First-principles data

Crystal & System & Method & Remark & Isotropic hyperfine parameter for ⁶⁹Ga [MHz] & Principal value of A(⁶⁹Ga) with the smallest magnitude [MHz] & Intermediate-magnitude principal value of the ⁶⁹Ga hyperfine tensor [MHz] & Largest-magnitude ⁶⁹Ga A-tensor principal component [MHz] \\
\hline
amorphous In-Ga-Zn oxide (In:Ga:Zn = 1:3:6) & Ga atom (neighbours O at 1.78, 1.80 and 1.86 Å; nearest metal Zn at 2.88 Å; 1.83 Å from the defect) at an O vacancy (charge +1; the missing O was bonded to 1 Ga and 3 Zn; nearest metals Ga at 1.8 Å, Zn at 1.9 Å, Zn at 2.1 Å, Zn at 2.6 Å and Ga at 3.1 Å) & HSE06 on r2SCAN geometries & not checked against measurements; a learned potential made the glass; this method's Ga and In couplings were 30 to 70% too small in two measured radicals; the isotropic part lacks core polarization; this form is never the stable one in HSE06 & 608 & 561 & 569 & 693 \\
low-density a-InGaZnO₄ (ρ = 4.75 g/cm³) & Ga atom (neighbours O at 1.81, 1.83 and 1.83 Å; nearest metal In at 3.02 Å; 2.05 Å from the defect) at an O vacancy (charge +1; the missing O was bonded to 2 In, 1 Ga and 1 Zn; nearest metals Ga at 2.1 Å, In at 2.1 Å, Zn at 2.6 Å, In at 2.6 Å and Zn at 3.5 Å) & LAK on r2SCAN geometries & not checked against measurements; a learned potential made the glass; the isotropic part lacks core polarization; this form is never the stable one in HSE06 & 598 & 565 & 567 & 662 \\
amorphous gallium-zinc oxide (1:2 Ga:Zn) & Ga atom (neighbours O at 1.83, 1.90 and 1.93 Å; nearest metal Ga at 2.73 Å; 1.97 Å from the defect) with the most spin in its sphere at an O vacancy (charge +1; the missing O was bonded to 1 Ga and 3 Zn; nearest metals Ga at 2.0 Å, Zn at 2.2 Å, Zn at 2.3 Å, Zn at 2.7 Å and Zn at 3.3 Å) & LAK on r2SCAN geometries & not checked against measurements; a learned potential made the glass; the isotropic part lacks core polarization; this form is never the stable one in HSE06 & 2361 & 2293 & 2294 & 2497 \\
amorphous gallium-zinc oxide (1:1 Ga:Zn) & Ga atom (neighbours O at 1.83, 1.84, 1.85 and 1.89 Å; nearest metal Zn at 2.98 Å; 4.67 Å from the defect) at an O vacancy (charge +1; the missing O was bonded to 1 Ga and 2 Zn; nearest metals Ga at 1.7 Å, Zn at 2.0 Å, Zn at 2.1 Å, Zn at 2.9 Å and Zn at 3.8 Å) & r2SCAN & not checked against measurements; a learned potential made the glass; this method's Ga and In couplings were 30 to 70% too small in two measured radicals; the isotropic part lacks core polarization; this form is never the stable one in HSE06 & 39.3 & 36.9 & 37.3 & 43.9 \\
a-InGaZnO (In:Ga:Zn = 1:2:1) & Ga atom (neighbours O at 1.80, 1.83, 1.87 and 1.96 Å; nearest metal Ga at 2.96 Å; 2.59 Å from the defect) at interstitial H (charge 0; as H on metal; nearest metals Zn at 1.6 Å, Ga at 2.6 Å, Zn at 3.2 Å, Ga at 3.4 Å and In at 3.4 Å) & r2SCAN & a learned potential made the glass; the structure isn't a minimum in HSE06; this method's Ga and In couplings were 30 to 70% too small in two measured radicals; the isotropic part lacks core polarization; this form is never the stable one in HSE06 & -18.0 & -17.6 & -17.9 & -18.4 \\
amorphous gallium-zinc oxide (5:1 Ga:Zn) & Ga atom (neighbours O at 1.81, 1.82, 1.84 and 1.92 Å; nearest metal Ga at 2.95 Å; 2.69 Å from the defect) at an O vacancy holding two H (charge +1; as unbonded H and H on metal; the missing O was bonded to 3 Ga; nearest metals Ga at 1.7 Å, Ga at 2.1 Å, Ga at 2.5 Å, Ga at 3.0 Å and Ga at 3.4 Å) & r2SCAN & a learned potential made the glass; this method's Ga and In couplings were 30 to 70% too small in two measured radicals; the isotropic part lacks core polarization; this form is never the stable one in HSE06 & -33.8 & -32.9 & -33.9 & -34.4 \\
amorphous gallium-zinc oxide (2:1 Ga:Zn) & Ga atom (neighbours O at 1.80, 1.82 and 1.86 Å; nearest metal Zn at 2.97 Å; 1.78 Å from the defect) at an O vacancy (charge +1; the missing O was bonded to 2 Ga and 1 Zn; nearest metals Ga at 1.7 Å, Ga at 1.8 Å, Zn at 2.2 Å, Zn at 3.0 Å and Ga at 3.0 Å) & LAK on r2SCAN geometries & not checked against measurements; a learned potential made the glass; the isotropic part lacks core polarization; this form is never the stable one in HSE06 & 373 & 344 & 348 & 426 \\
amorphous indium-gallium oxide (2:1 In:Ga) & Ga atom (neighbours O at 1.82, 1.84, 1.85 and 1.88 Å; nearest metal In at 3.05 Å; 4.75 Å from the defect) at an O vacancy (charge +1; the missing O was bonded to 2 In and 2 Ga; nearest metals Ga at 1.8 Å, In at 2.5 Å, Ga at 2.6 Å, In at 2.8 Å and Ga at 3.4 Å) & r2SCAN & not checked against measurements; a learned potential made the glass; it may ionize in a larger cell; this method's Ga and In couplings were 30 to 70% too small in two measured radicals; the isotropic part lacks core polarization; this form is never the stable one in HSE06 & 117 & 114 & 114 & 124 \\
amorphous Ga2O3 & Ga atom (neighbours O at 1.84, 1.85, 1.89 and 1.99 Å; nearest metal Ga at 2.69 Å; 2.05 Å from the defect) at an O vacancy holding one H (charge 0; as H on metal; the missing O was bonded to 3 Ga; nearest metals Ga at 1.8 Å, Ga at 2.0 Å, Ga at 2.1 Å, Ga at 3.2 Å and Ga at 3.4 Å) & HSE06 on r2SCAN geometries & not checked against measurements; a learned potential made the glass; this method's Ga and In couplings were 30 to 70% too small in two measured radicals; the isotropic part lacks core polarization; this form is never the stable one in HSE06 & 483 & 453 & 460 & 537 \\
amorphous indium-gallium oxide (1:5 In:Ga) & Ga atom (neighbours O at 1.82, 1.84, 1.85 and 1.85 Å; nearest metal Ga at 3.01 Å; 4.63 Å from the defect) at an O vacancy (charge +1; the missing O was bonded to 1 In and 2 Ga; nearest metals Ga at 1.9 Å, In at 2.2 Å, Ga at 2.4 Å, Ga at 3.4 Å and Ga at 3.7 Å) & HSE06 on r2SCAN geometries & not checked against measurements; a learned potential made the glass; this method's Ga and In couplings were 30 to 70% too small in two measured radicals; the isotropic part lacks core polarization; this form is never the stable one in HSE06 & 50.9 & 49.1 & 49.4 & 54.1 \\
amorphous In-Ga-Zn oxide (In:Ga:Zn = 1:3:2) & Ga atom (neighbours O at 1.81, 1.83, 1.88 and 1.91 Å; nearest metal Zn at 2.85 Å; 4.44 Å from the defect) at an O vacancy (charge +1; the missing O was bonded to 1 Ga and 3 Zn; nearest metals Zn at 1.4 Å, Ga at 1.6 Å, Ga at 3.2 Å, Zn at 3.2 Å and Ga at 3.6 Å) & LAK on r2SCAN geometries & not checked against measurements; a learned potential made the glass; the isotropic part lacks core polarization; this form is never the stable one in HSE06 & 24.2 & 22.4 & 22.9 & 27.4 \\